PBEsol gives Ge2MgSe2Te (space group Immm, #71) (remark: without LO-TO splitting) a highest optical phonon frequency at Γ of 255 cm⁻¹.

r²SCAN predicts that SrGeP2O8 (space group C2/m) (+1% uniaxial strain along [010]) (remark: without LO-TO splitting) has a highest optical phonon frequency at Γ of 1205 cm⁻¹.

r²SCAN gives Y6P3TeSe2 (space group C2/m) (on the lattice of Sc6P3TeSe2) (remark: without LO-TO splitting) a highest optical phonon frequency at Γ of 406 cm⁻¹.

PBEsol predicts that LaLuNiCu (space group Amm2, #38) (remark: without LO-TO splitting) has a highest optical phonon frequency at Γ of 167 cm⁻¹.